{"compound": "InAl3N4", "space_group": "Pmm2, No. 25", "method": "DFT (r2SCAN)", "static εr": 9.0}
{"compound": "Sn3S5Te", "space_group": "P3m1", "system": "on the lattice of Zr3S5Te", "method": "optB88-vdW", "DOS near EF (about ±0.2 eV) [states/eV per atom]": 0.300}